First-principles data

* amorphous In-Zn oxide (In:Zn = 1:1), O atom (bonded to 1 In and 3 Zn; 3.55 Å from the defect) at interstitial H (charge +1; as a hydroxyl; nearest metals Zn at 2.5 Å, Zn at 2.5 Å, Zn at 2.5 Å, In at 2.7 Å and In at 2.8 Å): DFT (r2SCAN) (remark: not checked against measurements; a learned potential made the glass; includes a lasting rearrangement of the glass; without the cell's charged background, about 0.2 eV higher per unit of positive charge; with the core hole its sign may differ) O 1s binding energy shift without final-state effects, relative to the O average in the defect-free film 0.02 eV, O 1s binding energy shift without final-state effects, relative to the same atom in the absence of the defect 0.31 eV
* amorphous In-Ga-O with In:Ga = 1:5, O atom (bonded to 3 Ga; 3.58 Å from the defect) at an O vacancy (charge +2; the missing O was bonded to 1 In and 2 Ga; nearest metals In at 2.3 Å, Ga at 2.5 Å, Ga at 2.9 Å, Ga at 3.1 Å and Ga at 3.3 Å): DFT (r2SCAN) (remark: not checked against measurements; a learned potential made the glass; includes a lasting rearrangement of the glass; without the cell's charged background, about 0.2 eV higher per unit of positive charge; with the core hole its sign may differ) O 1s binding energy shift without final-state effects, relative to the O average in the defect-free film 0.10 eV, O 1s binding energy shift without final-state effects, relative to the same atom in the absence of the defect -0.53 eV
* amorphous In-Ga-Zn oxide (In:Ga:Zn = 2:1:3), O atom (bonded to 2 In and 1 Ga; 3.80 Å from the defect) at interstitial H (charge -1; as a hydroxyl; nearest metals Zn at 2.4 Å, Ga at 2.5 Å, Ga at 2.5 Å, Ga at 2.6 Å and Zn at 3.3 Å): DFT (r2SCAN) (remark: not checked against measurements; a learned potential made the glass; metals trap two of the electrons, and in HSE06 such forms are almost never as stable as charge +1; includes a lasting rearrangement of the glass; without the cell's charged background, about 0.2 eV higher per unit of positive charge; with the core hole its sign may differ) O 1s binding energy shift without final-state effects, relative to the O average in the defect-free film -0.15 eV, O 1s binding energy shift without final-state effects, relative to the same atom in the absence of the defect 0.13 eV
* Ga2O3 in the amorphous state, O atom (bonded to 3 Ga; 3.77 Å from the defect) at an O vacancy holding two H (charge +2; as one H on metal and a hydroxyl; the missing O was bonded to 3 Ga; nearest metals Ga at 1.8 Å, Ga at 1.8 Å, Ga at 2.3 Å, Ga at 2.9 Å and Ga at 3.3 Å): DFT (r2SCAN) (remark: not checked against measurements; a learned potential made the glass; without the cell's charged background, about 0.2 eV higher per unit of positive charge; with the core hole its sign may differ) O 1s binding energy shift without final-state effects, relative to the O average in the defect-free film 0.41 eV, O 1s binding energy shift without final-state effects, relative to the same atom in the absence of the defect 0.53 eV